Computed values

derived from AMSET without the carriers' screening of phonons (r²SCAN's bands fitted to HSE06's, with spin-orbit coupling), and from the phonons' Boltzmann equation (r²SCAN+rVV10) predicts that In₁₃Cs₃As₁₀ (R3m, #160) (temperature: 300) has a figure of merit zT at 600 K and optimal hole doping, with κ_l scaled from its 300 K value of 0.99.
DFT (r2SCAN) predicts that Mo₂MgO₇ (P2₁, #4) has a G-modulus of 16 GPa and a Young's modulus of 39 GPa.
DFT (r2SCAN) predicts that Sc₄SbSeBr₄ (P2/m, #10) has a G-modulus of 11 GPa and a Young's modulus of 29 GPa.
DFT (PBEsol) predicts that CaGe₂S₂ (P3̄m1, #164) has a G-modulus of 27 GPa and a Young's modulus of 70 GPa.